Calculations on gaseous Rh(EtCp)⁻ (quartet, anion of: (ethylcyclopentadienyl)rhodium) with r2SCAN-D4//ωB97X-D3(BJ) (remark: the doublet is spin-contaminated, so the true gap may differ much) yield an electronic energy difference E(doublet) − E(quartet) of 0.41 eV.
Calculations on the reaction Si-O + H2O → Si-OH + H-O of one molecule with one Si-O bond in a-MgSiO3 (arithmetic mean across 3 typical bonds) with r2SCAN+rVV10 (remark: this method missed its lab check on reaction energies; a learned potential made the glass; the search is unsure in glasses with a metal; at some sites the attacked bond doesn't fully break) yield an energy change on reaction, starting from the free gas and the gas-free glass (negative when favoured) of 0.64 eV.
With DD-r2SCAN, we obtain for C_O in low quartz (SiO2) (spin magnetic moments of 1 and 2 μB in charge states +1 and 0, respectively, metastable in charge state +1) (remark: one charge is never the lowest (negative U); such barriers missed their lab check, and real ones can be far lower) an E_b,p (classical, CC diagram, q = 0 before capture) of 0.66 eV and a non-radiative hole-capture barrier by Marcus theory, starting from charge state 0 of 0.48 eV.
Calculations on Ti_int inside the layer in free-standing InSe monolayer with r2SCAN+rVV10 + SOC (remark: the same atoms are lower as another defect; such values missed their lab check) yield a (+1/0) defect level above the top of the valence band of 0.97 eV, a (+1/0) defect level below the bottom of the conduction band of 1.08 eV, an ε(+1/0) vs. vacuum of -5.27 eV, a (0/−1) defect level above the top of the valence band of 1.81 eV, a (0/−1) defect level below the bottom of the conduction band of 0.24 eV and an ε(0/-1) vs. vacuum of -4.43 eV.
With ωB97M-V//PBE0-D3(BJ), we obtain for the gas-phase reaction SiF4 + H2O → SiF3(OH) + HF (remark: not checked against measurements; the barrier from the reactants' complex may be much higher) a Δ‡H (one step, 298 K, from separated reactants) of 92.6 kJ/mol, a one-step Gibbs activation energy at 298 K and 1 bar with respect to the free reactants of 133 kJ/mol, a one-step Gibbs activation energy at 500 K and 1 bar with respect to the free reactants of 160 kJ/mol and a one-step Gibbs activation energy at 700 K and 1 bar with respect to the free reactants of 188 kJ/mol.
Calculations on a free-standing 0.42 nm thick (110) film of Pt (space group Fm-3m) (3 atomic layers, 300 K, current along [1-10], by projection on atomic spheres) with GGA-PBEsol yield a relative contribution of atomic layer 1 from the top to the ballistic conductance of 30.1 % and a relative contribution of atomic layer 2 from the top to the ballistic conductance of 39.8 %.
With scalar-relativistic PBE0, we obtain for a free pair of neutral neon and scandium atoms (lowest state found, referenced to the free atoms) (remark: not checked against measurements) an interatomic potential energy U(r) at r = 0.9 Å of 69.58 eV, an interatomic potential energy U(r) at r = 1 Å of 47.33 eV, an interatomic potential energy U(r) at r = 1.1 Å of 31.95 eV, an interatomic potential energy U(r) at r = 1.2 Å of 21.12 eV, an interatomic potential energy U(r) at r = 1.3 Å of 13.71 eV and an interatomic potential energy U(r) at r = 1.4 Å of 8.797 eV.
Calculations on an extra Li atom in amorphous SiBCN with 8% H (charge +1, mean over cells' lowest sites) with r²SCAN (remark: this method missed its lab check; the glass is a bond-switching model; the guest binds to a flaw of the glass in some cells) yield a d_min(Li–X), X = any neighbouring atom of 2.06 Å.
With CCSD(T)//ωB97X-D3(BJ), we obtain for the gas-phase dissociative ionization e⁻ + RuMeCl → RuMe⁺ + Cl + 2 e⁻ (remark: not checked against measurements; a ground state's spin is unsure) an E_th (thermochemical, 0 K) of 11.17 eV.
Calculations on a Ga atom (bonded to 5 O; to 4 O without the defect; 3.93 Å from the defect) at interstitial H (charge -1; as a hydroxyl; nearest metals Zn at 2.2 Å, Ga at 2.4 Å, Ga at 2.6 Å, In at 2.7 Å and Ga at 3.1 Å) in amorphous InGaZnO4 with LAK on r2SCAN geometries (remark: such values missed their lab check; a learned potential made the glass; the structure isn't a minimum in HSE06; metals trap two of the electrons, and in HSE06 such forms are almost never as stable as charge +1; includes a lasting rearrangement of the glass) yield a NQCC C_Q for Ga-71 of -12.0 MHz.
With GGA-PBEsol, we obtain for polar Pca2₁ orthorhombic ZrO2 (film orientation (101), biaxial strain ε = +3%) (remark: not checked against measurements) a mean static dielectric constant at fixed strain of 33.1, an out-of-plane static relative permittivity of the film, strain-clamped of 30.6, a mean electronic dielectric constant of 5.51, an ε_a at fixed strain (static, long axis) of 23.4, a strain-clamped static dielectric constant ε_bb of 37.1 and a static dielectric tensor component ε_33 at fixed strain, with 3 along the polar axis c of 38.6.
Calculations on FE BaTiO3 (tetragonal, P4mm, (001) orientation) between the Ru-terminated faces of two RuAl(001) electrodes shorted together (16 cation planes thick, ending in TiO2 below and BaO above, CsCl-type RuAl strained to fit the film, abrupt single-domain model, polarized toward the top interface, at the interface that the polarization points toward) with r2SCAN+rVV10 (remark: not checked against measurements; the electrode is strained by up to 5.9%) yield a d(outermost film cations–first electrode plane) of 2.53 Å, a first-layer buckling of the electrode of 0.28 Å, an electrode Bader charge (half nearest the interface) of -0.71 e/nm², a ⟨q_Bader⟩ of the film's outermost O atoms of -1.24 e and a maximum vertical offset Δz of the film's O from its outermost cations (positive toward the electrode) of 0.06 Å.
With optB88-vdW//rev-vdW-DF2, we obtain for Al adlayer on the Mo(321) surface (in-plane cell area 1.11 nm²) (remark: not checked against measurements) an E_form per adsorbate (mean, 0.9 nm⁻², μ_Al = bulk Al) of -1.30 eV, an E_form per adsorbate (mean, 5.4 nm⁻², μ_Al = bulk Al) of -1.44 eV, an E_form per adsorbate (mean, 10.8 nm⁻², μ_Al = bulk Al) of -1.15 eV and an E_form per adsorbate (mean, 16.2 nm⁻², μ_Al = bulk Al) of -0.81 eV.
With HSE06-D3(BJ)//r2SCAN+rVV10, we obtain for the reaction As (second layer) + Si (top layer) → As (top layer) + Si (second layer) (direct exchange between the top two layers; the two bonded atoms swap places directly, with no adatom or vacancy to help) on clean Si(001)-2×1 at an in-plane strain of −3.0% (A = 2.22 nm² per surface cell) (remark: not checked against measurements; a bare dimer is flat rather than buckled in some state; its electronic state is in doubt) a ΔE‡ of 1.34 eV, an activation energy for the back reaction of 2.30 eV and an overall energy barrier (largest rise from any state to a later one) of 1.34 eV.
With r2SCAN+rVV10, we obtain for a full inhibitor layer of acetic acid (bound by AcOH + OH* → C2H3O2* + H2O) on a-Ta2O5 slab with 4.7 surface OH per nm² (surface cell area 1.27 nm², 3.9 molecules nm⁻²) (remark: one patch of a glass that a learned potential made; some protons have moved; the slab has a lower form) a surface coverage θ from the molecules' van der Waals radii of 0.69, a D_max of the openings in the layer of 3.2 Å and a mean z_top of the molecules above the surface of 2.2 Å.
With DFT-LDA, we obtain for a parallel bilayer of CdBr2 on InSe midway between AbbA BcA and AbbA CaB stacking (stacking written from the bottom layer up, anion sites capitalized, lattice mismatch fully accommodated by strain) (remark: not checked against measurements) a total energy with respect to AbbA BcA stacking of 15.95 meV per unit cell, an interlayer distance between facing atomic planes of 3.128 Å and a potential step (top vacuum minus bottom vacuum) of 76.4 mV.
Calculations on Ru_i in wurtzite GaN (spin magnetic moments of 1 and 0 μB in charge states +1 and 0, respectively, metastable in charge state 0) with DD-r2SCAN + one-dimensional multiphonon theory with HSE06 coupling (remark: one charge is never the lowest (negative U); the carrier changes its orbital on the way; from an extrapolated curve; other routes probably dominate; such values missed their lab check badly, and real capture can be far faster) yield a direct MPE electron capture cross section at 300 K (initial charge +1) of 4.5e-18 cm².
With r2SCAN + Boltzmann transport with a constant mean free path, we obtain for BaSn5 (space group P6/mmm) (r2SCAN structure) (remark: not checked against measurements) a transverse orbital magnetoresistance Δρ/ρ at Bλ = 100 T nm (averaged over three axes) of 4.7 %, a transverse orbital magnetoresistance Δρ/ρ at Bλ = 1000 T nm (averaged over three axes) of 91 %, an orbital contribution to the longitudinal magnetoresistance at Bλ = 100 T nm, averaged over x, y and z of 2.1 % and an orbital contribution to the longitudinal magnetoresistance at Bλ = 1000 T nm, averaged over x, y and z of 22 %.
Calculations on hexafluoroacetylacetone (enol) adsorbed on Si0.5Ge0.5(100)-(2×1), with one Cl on each dimer atom (0.82 intact molecules per nm²) with r2SCAN+rVV10 (remark: one random arrangement of the alloy) yield a distortion energy of the surface on adsorption of 0.00 eV, an E(adsorbate in adsorbed geometry) − E(relaxed free adsorbate) of 0.00 eV, an E_int between the deformed adsorbate and surface of -0.42 eV and an E_ads,nl (nonlocal dispersion part of the adsorption energy) of -0.31 eV.
Calculations on an isolated Ru atom adsorbed on Rh(111) covered by two pseudomorphic Cu overlayers with r2SCAN+rVV10 (remark: this method missed its lab check on metal adatoms; the program warned about an electronic state; the slab's magnetism may be an artefact; the added element's arrangement is assumed) yield an adatom adsorption energy E_ads (gas-phase atom as zero, negative if bound) of -3.593 eV.
Calculations on the gas-phase reaction WOF4(py) → WOF4 + pyridine (py: pyridine) with PBE0-D3(BJ) (remark: this method missed its lab check) yield a bond strength as the dissociation enthalpy at T = 298 K of 107.6 kJ/mol and a reaction entropy ΔS_r (298 K, 1 bar) of 166 J/(mol K).
Calculations on antisite disorder in Os2Al3 (space group I4/mmm) (long-range order parameter 0.00, where 1 is ordered and 0 random, begun with parallel moments) with LDA on PBEsol geometries (remark: the lattice partly rebuilt itself on relaxing; a cell changed shape, which a film might not allow) yield a DOS at E_F of 0.45 states/(eV atom) and an energy per atom relative to the perfect crystal of 0.308 eV/atom.
Calculations on the gas-phase negative-ion formation process CuI + e⁻ → I⁻ + Cu with ωB97M-V//ωB97X-D3(BJ) (remark: not checked against measurements) yield an E_th (thermochemical, 0 K) of -0.14 eV.
With PBEsol ΔSCF on r2SCAN+rVV10 geometries, we obtain for a surface Al atom (bonded to 2 F and 3 O, and to N of the adsorbate; 0.8 Å below the adsorbate-free surface's top heavy atom; one of 2 alike) beside reacted NH (turned into FHN (with F from the slab, on Al)) on Al2O3(0001) (α phase, fluorinated, bridging F: 15.3 nm⁻²) (coverage 0.73 × 10¹⁴ cm⁻²) (remark: its lab check passed, but had no case like this; its calibration, in a metal, may not carry over; other products may be lower) an Al 2p3/2 core-electron binding energy (CEBE) from the adsorbate-free substrate's vacuum level on a scale anchored to one measured line of 80.87 eV.